Computed values

Compound	System	Method	Remark	Result
SiH2(NHtBu)2 adsorbed on bare Mo(110)	not dissociated, surface concentration 0.65E14 cm-2	rev-vdW-DF2	the same calculation in r2SCAN+rVV10 missed its lab check; at best metastable, as a reacted form is lower in r2SCAN+rVV10	adsorption energy (negative if bound) -3.38 eV
Si(111), with one CH3 on each top Si atom	recoil ejection of Si(CH3) from the surface, kick along the outward normal to the group Si(CH3) as a whole, which has 3 Si-Si bonds to the surface and whose Si lies 2.30 Å below the highest atom, 1.15 nm² cell at 0 K	PBEsol on r2SCAN geometries	the same calculation in r2SCAN missed its lab check on differences between elements' cohesive energies	frozen-atom removal energy (to take neutral Si(CH3) far away with every atom frozen) 6.49 eV
isolated neutral Y–Re atom pair	energy: CM frame, scattering: classical, potential: repulsive part, state: lowest found	scalar-relativistic r2SCAN	not checked against measurements	momentum-transfer cross section (at 100 eV) 4.80 Å²; momentum-transfer cross section (at 300 eV) 3.22 Å²; momentum-transfer cross section (at 1000 eV) 1.88 Å²; momentum-transfer cross section (at 3000 eV) 1.04 Å²
surface reaction SiI3N(C(CH3)(NCH3))(CH3)(ads) → SiI2N(C(CH3)(NCH3))(CH3)(ads) + I(ads) on RuSi(110) (CsCl structure type, Ru/Si termination)	-	harmonic transition-state theory on optB88-vdW//rev-vdW-DF2	the same calculation in rev-vdW-DF2 missed its lab check on barriers; a lower, chelated state may have been missed	log10 of the forward rate constant in s⁻¹ (200 °C) 11.5; log10 of the forward rate constant in s⁻¹ (300 °C) 11.7; log10 of the forward rate constant in s⁻¹ (400 °C) 11.8
amorphous SiO2 with 4.1 OH/nm²	reaction Ru(acac)2(CO)2 → Ru(acac)2(CO)* + CO (Ru(acac)2(CO)2 = bis(acetylacetonato)dicarbonylruthenium) at a full inhibitor layer of (dimethylamino)trimethylsilane (bound by SiMe3(NMe2) + H* → SiC3H9* + C2H7N; 2.8 per nm²), less one molecule per cell,, cell footprint 1.45 nm²	r2SCAN+rVV10	not checked against measurements; one patch of a glass that a learned potential made; the slab has a lower form	reaction energy (from the separated reactants to the adsorbed products) 0.85 eV; reaction energy (from the separated reactants to the separated products) 1.02 eV
hawleyite (cadmium sulphide)	O interstitial defect (O(i))	r2SCAN meta-GGA	the spin is unsure; a lower state may be missing	unpaired electrons (charge +1) 1; unpaired electrons (charge 0) 0.0; unpaired electrons (charge -2) 0.0; local moment on the O atom (charge +1, in its PAW sphere) 0.25 μB
atomic H adsorbed on fluorinated wurtzite ZnO(0001), with 5.6 bridging F per nm²	coverage of 0.92 nm⁻²	RPBE-D3//r2SCAN+rVV10	not checked against measurements; a self-trapped state could be lower; the gap nearly closes, so it's sensitive to the cell and method; the slab has an unscreened polarization field; a bond of the surface opens	adsorption energy (negative if bound) -2.30 eV; adsorption energy (against half a free H2 molecule) -0.01 eV
gas-phase dissociative ionization e⁻ + SnF4(NCMe) → SnF3(NCMe) + F⁺ + 2 e⁻	NCMe: acetonitrile	r2SCAN-D4//ωB97X-D3(BJ)	not checked against measurements	thermochemical threshold energy at 0 K 22.24 eV